Calculated properties

[LDA] Zr2Si3C2Ge3 (R3m) (remark: doubtful: it includes the strain energy of another functional's geometry): heat of formation = 0.20 eV per atom
[RPBE] hexagonal zinc telluride (P63mc, no. 186): heat of formation = -0.39 eV per atom [measured: ZnTe (F-43m): formation enthalpy -30 kcal/mol (298 K)]
[r2SCAN+rVV10] ordered WSe0.5Te1.5 (Imm2, no. 44), Imm2 ordering, 29% unlike pairs (remark: doubtful: it includes the strain energy of another functional's geometry): heat of formation = -0.19 eV per atom
[PBEsol] Li2OsSe6Ta (R3, no. 146): heat of formation = -0.49 eV per atom
[PBEsol] N3Sc2Y (Immm, no. 71): heat of formation = -1.97 eV per atom
[MACE-MPA-0 (machine-learned potential)] Zr7Co6 (R-3m): heat of formation = -0.22 eV per atom
[revPBE] B3InSb4 (Pm, no. 6) (remark: doubtful: it includes the strain energy of another functional's geometry): heat of formation = 0.50 eV per atom
[PBEsol] Cu3InO2 (Pmma, no. 51): heat of formation = -0.40 eV per atom
[PBEsol] ordered CaZr0.5Ti0.5O3 (P4mm, no. 99): heat of formation = -3.25 eV per atom
[PBEsol] Ag3O3Sb (I-43m, no. 217) (remark: doubtful): heat of formation = -0.46 eV per atom
[PBE+D3] sylvite (muriate of potash): heat of formation = -2.16 eV per atom [measured: formation enthalpy -436.7 kJ/mol (sylvite, 298 K)]
[r2SCAN] AlN6Sc2Y3 (P3m1, no. 156): heat of formation = -1.87 eV per atom
[PBE] Dy2InNi2 (P4/mbm, no. 127): heat of formation = -0.52 eV per atom
[LDA] CdO2Sn (P4mm, no. 99) (remark: doubtful: it includes the strain energy of another functional's geometry): heat of formation = -1.21 eV per atom
[PBE+D3(BJ)] Pt3Se10Zr2 (P-3m1, no. 164): heat of formation = -0.76 eV per atom
[PBE] BiKO2 (R-3m, no. 166): heat of formation = -1.29 eV per atom
[PBEsol] Bi2GeSe2Te2 (Imm2, no. 44): heat of formation = -0.14 eV per atom
[PET-OMat-S (machine-learned potential)] HfS4W (P3m1, no. 156) (remark: doubtful: it includes the strain energy of another functional's geometry): heat of formation = -0.97 eV per atom
[LDA] AlInGa2O6 (R3): heat of formation = -2.41 eV per atom
[LAK] Zr2Si3C4Ge (P3m1) (remark: doubtful: it includes the strain energy of another functional's geometry): heat of formation = -0.07 eV per atom
[r2SCAN+D3(BJ)] ordered AlSe0.5S0.5 (P-3m1, no. 164) (remark: doubtful: it includes the strain energy of another functional's geometry): heat of formation = -0.93 eV per atom
[LDA] Mo2N3W (P-3m1, no. 164): heat of formation = -0.99 eV per atom
[optB88-vdW] ZnGeS2 (P4mm): heat of formation = -0.31 eV per atom
[r2SCAN] Sc3Ga2N5 (I4/mmm): heat of formation = -1.32 eV per atom
[PBEsol] Au3PTe4 (I-42m, no. 121): heat of formation = 0.09 eV per atom
[SevenNet-0 (machine-learned potential)] ordered Hf0.5Zr0.25Ti0.25S2 (I-42m, no. 121): heat of formation = -1.32 eV per atom
[LDA] CdZnO2 (Pmc21), P1 order with 67% unlike pairs (remark: doubtful: it includes the strain energy of another functional's geometry): heat of formation = -1.41 eV per atom
[PBE] Al2PdZn (Fm-3m, no. 225): heat of formation = -0.30 eV per atom
[PBE+U] B3CaFeO7 (Cmme, no. 67): heat of formation = -2.76 eV per atom
[TPSS] HfWO5 (Pmn21) (remark: doubtful: it includes the strain energy of another functional's geometry): heat of formation = -2.59 eV per atom
[PBE] RuCoGaAl (P4mm): heat of formation = -0.45 eV per atom
[optB86b-vdW] GeHfO6Zn2 (R3, no. 146) (remark: doubtful: it includes the strain energy of another functional's geometry): heat of formation = -2.28 eV per atom